| Compound | Symmetry | Functional | Bulk modulus [GPa] |
|---|---|---|---|
| AlGa7Te3Se5 | No. 156 | MACE-MPA-0+D3(BJ) (machine-learned potential) | 34 |
| Ga2InBaGe | No. 5 | GGA-PBEsol | 50 |
| Cd5S4Se | No. 166 | GGA-PBEsol | 81 |
| YAcCs2Te4 | No. 44 | MACE-MPA-0 (machine-learned potential) | 24 |
| ZnPt5Rh4 | No. 123 | MACE-MPA-0 (machine-learned potential) | 233 |
| La4Y6Pd3Pt | P1 | PET-OMat-S (machine-learned potential) | 45 |
| HfZrO4 | No. 88 | N12 | 200 |
| Pb2CdSe3 | Immm | PET-MAD-S 1.6 (machine-learned potential) | 52 |
| Sc5Te3 | No. 193 | HSE | 76 |
| Sc5SbTe4 | I4/m | GGA-PBEsol | 70 |
| AlFe2W | No. 123 | EAM (force field) | 144 |
| AlB2P2As | No. 119 | GGA-PBEsol | 124 |
| FeNa2Br4 | No. 65 | MACE-MPA-0 (machine-learned potential) | 18 |
| In2CuAgS4 | No. 121 | GGA-PBEsol | 70 |
| SnCd3Te4 | No. 221 | r²SCAN | 52 |
| InAg2Y3 | No. 123 | GGA-PBEsol | 71 |